Formula  Symmetry  Case  Theory  Remark  E_surf [J m-2]
VIn31Sn16Se16(010)  P2, monoclinic  -  r²SCAN+rVV10  may be polar  0.57
BaNiAl4(110)  Cmcm, orthorhombic  NM calculation  r2SCAN  perhaps lowered by a distortion  0.65
Sc2Ir5BeB2(210)  P4/mbm, tetragonal  -  r2SCAN  -  2.60
TiV2O6(201)  Cm, monoclinic  -  r²SCAN+U  -  0.68